Calculated properties

compound & case & method & mean bond length from Ru to the ligand's O on N [Å] & dav(Ru–N_amine) [angstrom] & average Ru–Ow bond distance [angstrom] & number of H-bonds donated by the solute to the outer waters & total number of HBs accepted from the outer solvating waters \\
\hline
aqueous [Ru(NH2OH)3(H2O)3]³⁺ ion & octahedral, doublet, ligand bound by 2 O on N and 1 amine N, protonated at O on N and amine N ×2; ligand, in any protonation state: hydroxylamine & B3LYP-D4/C-PCM with 12 explicit outer waters & 1.978 & 2.071 & 2.107 & 11 & 3 \\